Computed values

Task: estimate the r²SCAN result for CaUSbO₂ (space group #107).
Answer: states at the Fermi level per eV per atom of its element (Ca 3d) 0.051, states at the Fermi level per eV per atom of its element (U 6d) 0.085, states at the Fermi level per eV per atom of its element (U 5f) 0.78, states at the Fermi level per eV per atom of its element (Sb 5s) 0.025, states at the Fermi level per eV per atom of its element (Sb 5p) 0.45 and states at the Fermi level per eV per atom of its element (O 2p) 0.024

Q: What does r²SCAN give for Mg₃AgGa (space group #12)?
A: The states at the Fermi level per eV per atom of its element (Ag 4d) is 0.033, the states at the Fermi level per eV per atom of its element (Ga 4s) is 0.11 and the states at the Fermi level per eV per atom of its element (Ga 4p) is 0.46.

Task: estimate the r²SCAN result for Zr₃Cu₄Sn₂ (space group #189).
Answer: states at the Fermi level per eV per atom of its element (Zr 4d) 0.93, states at the Fermi level per eV per atom of its element (Cu 3d) 0.12, states at the Fermi level per eV per atom of its element (Sn 5s) 0.010 and states at the Fermi level per eV per atom of its element (Sn 5p) 0.15

Task: estimate the r2SCAN+rVV10 result for Ge2VSe4 (space group R-3m).
Answer: states at the Fermi level per eV per atom of its element (Ge 4s) 0.099, states at the Fermi level per eV per atom of its element (Ge 4p) 0.058, states at the Fermi level per eV per atom of its element (V 3d) 1.00 and states at the Fermi level per eV per atom of its element (Se 4p) 0.20

Task: estimate the r2SCAN+rVV10 result for SrAg₅Te₄ (space group #71).
Answer: states at the Fermi level per eV per atom of its element (Ag 4d) 0.17, states at the Fermi level per eV per atom of its element (Sr 4d) 0.19, states at the Fermi level per eV per atom of its element (Te 5s) 0.030 and states at the Fermi level per eV per atom of its element (Te 5p) 0.85

Q: What does r²SCAN give for YGa₄ (space group #11)?
A: The states at the Fermi level per eV per atom of its element (Y 4d) is 0.50, the states at the Fermi level per eV per atom of its element (Ga 4s) is 0.021 and the states at the Fermi level per eV per atom of its element (Ga 4p) is 0.14.

Task: estimate the r²SCAN result for WIr (space group #123).
Answer: states at the Fermi level per eV per atom of its element (W 5d) 0.46 and states at the Fermi level per eV per atom of its element (Ir 5d) 0.26

Q: What does r²SCAN give for Ti₃CNS (space group #164)?
A: The states at the Fermi level per eV per atom of its element (Ti 3d) is 0.72, the states at the Fermi level per eV per atom of its element (C 2p) is 0.051, the states at the Fermi level per eV per atom of its element (N 2p) is 0.14 and the states at the Fermi level per eV per atom of its element (S 3p) is 0.076.

Q: What does r²SCAN give for Gd₂Co₂Br (space group #187)?
A: The states at the Fermi level per eV per atom of its element (Gd 5d) is 1.01, the states at the Fermi level per eV per atom of its element (Gd 4f) is 0.026, the states at the Fermi level per eV per atom of its element (Co 3d) is 1.43 and the states at the Fermi level per eV per atom of its element (Br 4p) is 0.064.

Q: What does r²SCAN give for Y₂NiZnC (space group #123)?
A: The states at the Fermi level per eV per atom of its element (Y 4d) is 0.79, the states at the Fermi level per eV per atom of its element (Ni 3d) is 0.95, the states at the Fermi level per eV per atom of its element (Zn 3d) is 0.009 and the states at the Fermi level per eV per atom of its element (C 2p) is 0.48.

Task: estimate the r²SCAN result for Ni₁₂PtSb₃ (space group #123).
Answer: states at the Fermi level per eV per atom of its element (Ni 3d) 0.95, states at the Fermi level per eV per atom of its element (Pt 5d) 1.09, states at the Fermi level per eV per atom of its element (Sb 5s) 0.023 and states at the Fermi level per eV per atom of its element (Sb 5p) 0.22

Task: estimate the r²SCAN result for Ag₄SeF₂ (space group #43).
Answer: states at the Fermi level per eV per atom of its element (Ag 4d) 0.006, states at the Fermi level per eV per atom of its element (Se 4p) 0.032 and states at the Fermi level per eV per atom of its element (F 2p) 0.002

Q: What does r²SCAN give for YTaN₂ (space group #62)?
A: The states at the Fermi level per eV per atom of its element (Y 4d) is 0.059, the states at the Fermi level per eV per atom of its element (Ta 5d) is 0.23 and the states at the Fermi level per eV per atom of its element (N 2p) is 0.042.

Q: What does r²SCAN give for SrCu3Al2 (space group Cmcm)?
A: The states at the Fermi level per eV per atom of its element (Sr 4d) is 0.66, the states at the Fermi level per eV per atom of its element (Cu 3d) is 0.095 and the states at the Fermi level per eV per atom of its element (Al 3p) is 0.46.

Q: What does r²SCAN give for YFe₂GeSi (space group #107)?
A: The states at the Fermi level per eV per atom of its element (Y 4d) is 0.29, the states at the Fermi level per eV per atom of its element (Fe 3d) is 0.33, the states at the Fermi level per eV per atom of its element (Ge 4s) is 0.014, the states at the Fermi level per eV per atom of its element (Ge 4p) is 0.14 and the states at the Fermi level per eV per atom of its element (Si 3p) is 0.14.

Q: What does r²SCAN give for Ba₂AgAu₃ (space group #69)?
A: The states at the Fermi level per eV per atom of its element (Ba 5d) is 0.39, the states at the Fermi level per eV per atom of its element (Ag 4d) is 0.022 and the states at the Fermi level per eV per atom of its element (Au 5d) is 0.034.